Simulation summary

- La3AuN (Ima2, #46): r²SCAN+rVV10 electrons per atom (filled shells, N 2p) 3.9, band centre from the Fermi level (filled shells, N 2p) -3.04 eV